Computed values

Y3Bi2Te (Immm) by r2SCAN+rVV10 → volume 30.4 Å³/atom
Hf3PdC (Cmcm) by DFT (r2SCAN) → volume 16.9 Å³/atom
Ca3MoO6 (R-3) by DFT (r2SCAN) (remark: with a line 79% as strong at 266 cm⁻¹) → frequency of the most intense Raman mode in the 120–400 cm⁻¹ range 227 cm-1
VTl3Se4 (I-43m) by hybrid DFT (HSE06) → calculated energy band gap 2.30 eV
ZnCa2Si (P2_1/m) by DFT (r2SCAN) → rigidity modulus 33 GPa, Young's modulus E 80 GPa
AlNi6Si (P4/mmm) by r2SCAN, from the optical spectrum → Drude plasma frequency 2.91 eV
Al2Co3Fe (P4/mmm) by r2SCAN, with independent particles → k (film, λ = 193 nm) 1.98, refractive index n of the film at 193 nm 2.10, layer thickness d (OD = 3, λ = 193 nm) 53 nm
ZrGa2F6 (P-3m1) by HSE06+D3 → volume 19.2 Å³/atom
Ca3SiN3 (R-3) by DFT (r2SCAN) → net magnetization 0.00 μB/atom
TiZrCa2Si2O10 (P-1) by DFT (r2SCAN) → κL along a at 300 K (BTE, r2SCAN) 3.25 W/m-K, κL along b at 300 K (r2SCAN, phonon BTE) 3.63 W/m-K, c-axis lattice thermal conductivity at 300 K from the Boltzmann transport equation with r2SCAN 2.90 W/m-K, mean free path above which phonons carry half of the heat at 300 K (Boltzmann transport, r²SCAN) 6.7 nm, Tr(κL)/3 of the isotopically pure material at 300 K (BTE, r2SCAN functional) 3.30 W/m-K, relative weight of four-phonon processes in the scattering of heat-conducting phonons at 300 K (r2SCAN Boltzmann transport) 13.0 %
Ga2Ru (Fddd), temperature: 110 by Boltzmann equation in r2SCAN → Tr(κL)/3 at 110 K from DFT (r2SCAN) and the Boltzmann transport equation 22.68 W/m-K, worst-direction phonon thermal conductivity kph at 110 K (Boltzmann transport, r2SCAN) 18.77 W/m-K, anisotropy factor κ_lat(max)/κ_lat(min) at T = 110 K from the BTE with the r2SCAN meta-GGA 1.62, average phonon broadening relative to mode frequency at 110 K from the BTE with the r2SCAN functional 0.36 %, wave-like tunneling fraction of the lattice thermal conductivity at 110 K from the Boltzmann transport equation with r2SCAN 0.63 %
Tl5HgTe2 (101) surface (I4/mcm) by DFT (r2SCAN) (remark: perhaps lowered by a distortion) → specific surface energy 0.20 J m⁻²
FeBi2NaO6 (P2_1) by r2SCAN+U (remark: with spin-orbit coupling) → E_compound − E_competing phases 43 meV/atom
Al5Ni2Nb (114) surface (I4/mmm), no spin by r2SCAN+rVV10 → specific surface energy 1.78 J m⁻²
ZnIn2SnP4 (I-4) by G0W0@r2SCAN (with r2SCAN's spin-orbit coupling added) → calculated Eg^dir (G0W0+SOC) 1.50 eV, calculated G₀W₀+SOC gap difference Eg(direct) − Eg(fundamental) 0.00 eV
V6SiAs (Pm-3) by DFT (r2SCAN) → rigidity modulus 97 GPa, Young's modulus E 251 GPa